Computed values

According to optB88-vdW//r2SCAN+rVV10, the reaction [C2H3O2]* + MoO2Cl2 → Cl* + [C2H3O2]MoO2Cl* at a full inhibitor layer of acetic acid (bound by AcOH → C2H3O2* + ½ H2; 7.6 per nm²) on clean Ru(0001) (A = 1.57 nm² per cell) (remark: not checked against measurements; a lower path may exist; an unconfirmed saddle) has a transition-state energy (relative to the separated reactants) of 0.93 eV.

According to RPBE//r2SCAN+rVV10, the etch step (*O)2SiF2 + Cl(g) → (*O)SiClF2 + *O• (Cl• breaking the Si-O back bond, from the Si side; once the site has reacted with 1 HF) on amorphous SiO2 with 4.1 F/nm² (starting geometry around one Si atom: Si-F bonds of 1.56 and 1.57 Å, Si-O bonds of 1.60 and 1.60 Å, in a cell of 1.45 nm²) (remark: r2SCAN+rVV10 missed its lab check on barriers; one patch of a glass that a learned potential made; one site of one small amorphous model; semilocal DFT tends to lower or remove radicals' barriers; the surface is metastable, as it has a lower form; without the halogen atom's spin-orbit coupling) has a transition-state energy (relative to the separated reactants) of 1.29 eV.

At the optB88-vdW//r2SCAN+rVV10 level, the reaction [C2H3O2]* + MoF6 → F* + [C2H3O2]MoF5 at a full inhibitor layer of acetic acid (bound by AcOH + NH2* → C2H3O2* + NH3; 4.3 per nm²) on non-crystalline Si3N4 with 4.3 surface NH2 and 4.3 surface NH per square nanometer (A = 1.16 nm² per cell) (remark: not checked against measurements; from a constrained structure, not a true saddle; its edge-sharing tetrahedra may be unusually reactive; one patch of a glass that a learned potential made; the slab has a lower form) shows a transition-state energy (relative to the separated reactants) of 0.56 eV and an activation barrier (from the adsorbed state) of 1.26 eV.

According to ωB97M-V//r2SCAN+rVV10, the reaction Hf(MeCp)2Me2 → Hf(MeCp)2Me* + Me* (Hf(MeCp)2Me2 = dimethylbis(methylcyclopentadienyl)hafnium) on a-HfO2 (6.7 OH/nm²) (A = 1.19 nm² per cell) (remark: r2SCAN+rVV10 missed its lab check on barriers; a lower path may exist; one patch of a glass that a learned potential made; other bonds change too) has a transition-state energy (relative to the separated reactants) of 0.00 eV.